DFT results

Crystal & Case & Method & Remark & 0 K thermochemical limit for the reaction [eV] \\
\hline
gas-phase DEA channel Cu(allyl) + e⁻ → allyl⁻ + Cu & - & r2SCAN-D4//ωB97X-D3(BJ) & not checked against measurements & 1.45 \\
gas-phase ion-pair formation e⁻ + HfCl3(dmp) → HfCl3⁻ + dmp⁺ (rearranged) + e⁻ & dmp: 3-dimethylaminopropyl & B2GP-PLYP-D3(BJ)//ωB97X-D3(BJ) & not checked against measurements & 7.86 \\
gas-phase ion-pair formation e⁻ + WOCl4(NCMe) → WOCl3(NCMe)⁺ + Cl⁻ + e⁻ & NCMe: acetonitrile & PBE0-D3(BJ)//ωB97X-D3(BJ) & not checked against measurements & 6.45 \\
gas-phase dissociative ionization e⁻ + GaMePh → GaPh + CH3⁺ + 2 e⁻ & - & PBE0-D3(BJ)//ωB97X-D3(BJ) & not checked against measurements & 11.43 \\
gas-phase dissociative electron attachment e⁻ + InMeF → InMe + F⁻ & - & CCSD(T)//ωB97X-D3(BJ) & not checked against measurements & 0.27 \\
gas-phase ion-pair formation e⁻ + SeHEt → SeH⁻ + C2H5⁺ + e⁻ & - & PBE0-D3(BJ)//ωB97X-D3(BJ) & not checked against measurements & 8.66 \\
the gas-phase dissociative electron attachment e⁻ + MoCp2Br → MoCp2 + Br⁻ & - & B2GP-PLYP-D3(BJ)//ωB97X-D3(BJ) & not checked against measurements & -0.08 \\
electron ionization of gaseous HC3N with neutral loss of NCC to leave CH⁺ and 2 free electrons & parent molecule: cyanoacetylene & ωB97M-V//ωB97X-D3(BJ) & - & 19.81 \\
gas-phase dissociative ionization e⁻ + SnMe4 → SnMe3 + CH3⁺ + 2 e⁻ & - & r2SCAN-D4//ωB97X-D3(BJ) & not checked against measurements & 12.85 \\
dissociative electron capture by MoO2(OH) in the gas phase giving MoO2 + OH⁻ & - & PBE0-D3(BJ)//ωB97X-D3(BJ) & not checked against measurements & 3.19 \\
gas-phase EI fragmentation BH2F + e⁻ → [BHF]⁺ + H + 2e⁻ & - & B2GP-PLYP-D3(BJ)//ωB97X-D3(BJ) & not checked against measurements & 12.31 \\
the gas-phase ion-pair formation e⁻ + GaF → Ga⁺ + F⁻ + e⁻ & - & r2SCAN-D4//ωB97X-D3(BJ) & not checked against measurements & 8.87 \\
gas-phase EI fragmentation SiF3Br + e⁻ → [SiF3]⁺ + Br + 2e⁻ & - & PBE0-D3(BJ)//ωB97X-D3(BJ) & not checked against measurements & 13.40 \\
gas-phase dissociative electron attachment e⁻ + SiMeI3 → SiMeI2⁻ + I & - & B2GP-PLYP-D3(BJ)//ωB97X-D3(BJ) & not checked against measurements & 0.52 \\
gas-phase dissociative electron attachment e⁻ + SnMe3Ph → SnMe3⁻ + Ph & - & PBE0-D3(BJ)//ωB97X-D3(BJ) & not checked against measurements & 1.82 \\
gas-phase dissociative ionization e⁻ + CH2=C=O → CO⁺ + CH2 + 2 e⁻ & parent molecule: ketene & PBE0-D3(BJ)//ωB97X-D3(BJ) & - & 17.59 \\
Br⁻ + YBr2⁺ ion-pair channel of gas-phase YBr3 under electron impact & - & ωB97M-V//ωB97X-D3(BJ) & not checked against measurements & 7.92 \\
dissociative electron capture by HfCl2(NH2)2 in the gas phase giving HfCl2(NH2) + NH2⁻ & - & PBE0-D3(BJ)//ωB97X-D3(BJ) & not checked against measurements & 3.95 \\
gas-phase dipolar dissociation e⁻ + CF3CH2CH3 → CF3⁻ + C2H5⁺ + e⁻ & parent molecule: 1,1,1-trifluoropropane & B2GP-PLYP-D3(BJ)//ωB97X-D3(BJ) & not checked against measurements & 10.64 \\
formation of the GaF⁺/OH⁻ ion pair in electron collisions with free GaF(OH) molecules & - & ωB97M-V//ωB97X-D3(BJ) & not checked against measurements & 10.72 \\
gas-phase dissociative ionization e⁻ + HfPhCl3 → HfCl3 + Ph⁺ + 2 e⁻ & - & B2GP-PLYP-D3(BJ)//ωB97X-D3(BJ) & not checked against measurements & 12.15 \\
gas-phase dissociative ionization e⁻ + AlCl2(hfac) → AlCl2⁺ + hfac + 2 e⁻ & hfac: hexafluoroacetylacetonato & PBE0-D3(BJ)//ωB97X-D3(BJ) & not checked against measurements & 13.69 \\
HOCO⁻ formation by electron attachment to gas-phase HCOOH with loss of a neutral hydrogen atom & parent molecule: formic acid & PBE0-D3(BJ)//ωB97X-D3(BJ) & not checked against measurements & 2.83 \\
ionizing collision of an electron with a free PO2Cl molecule producing POCl + O⁺ + 2e & - & PBE0-D3(BJ)//ωB97X-D3(BJ) & not checked against measurements & 18.66 \\